First-principles data

Calculations on calcium silicon nitride (space group P4/nmm) with PBEsol yield a lowest optical phonon at the zone centre (negative if imaginary) of 179.3 cm⁻¹, an onset of strong absorption (10 per μm) of 3.163 eV, a reflectance at 589 nm of 18.95 %, a refractive index at 589 nm of 2.541, an extinction coefficient at 589 nm of 0.041 and a refractive index at 193 nm of 2.642.